Computed values

r2SCAN+rVV10 gives CdAs2 (I4122, no. 98) a magnetic moment of 0.00 μB per atom.
r²SCAN gives NaY13Mg4Zr2Os2Rh18 (P4/mmm, no. 123) a magnetic moment of 0.00 μB per atom.